DFT results

(001)-oriented polar orthorhombic Hf₀.₅Zr₀.₅O₂ (space group Pca2_1) between short-circuited nitrogen-terminated TiN(111) electrodes, 8 cation planes thick, ordered alloy, rock-salt TiN strained to fit the film, abrupt single-domain model, polarization counted from cubic fluorite, with 1 O added for each outermost cation at its top interface, polarized away from the top interface / LDA on r2SCAN+rVV10 geometries (remark: the same calculation in HSE06 missed its lab check; an electrode reconstructed; sensitive to spin) / electron barrier (interface that the polarization points away from) 3.34 eV / electron barrier (interface that the polarization points toward) 3.89 eV / hole barrier (interface that the polarization points away from) 0.67 eV / hole barrier (interface that the polarization points toward) 0.12 eV